crystal; space group; method; result
cubic MgPd2Ag; Fm-3m, No. 225; DFT-r2SCAN; "phonon-limited resistivity at 300 K along the most conductive direction (r2SCAN) 3.55 uOhm cm; r2SCAN electrical resistivity anisotropy ratio (max/min) 1; ρ_ph(77 K) from Ziman's formula with r2SCAN 0.68 uOhm cm; phonon-limited (1/ρ)(dρ/dT) at T = 300 K from r2SCAN 0.35 % per K; Drude momentum relaxation time at T = 300 K calculated with r²SCAN 39.4 fs; plasma energy ħω_p (r2SCAN) 5.91 eV"
monoclinic Cu2C6N5H4Br; Cc, No. 9; DD-r2SCANH with spin-orbit coupling; lowest direct band-to-band transition energy minus band gap in DD-r2SCANH 0.17 eV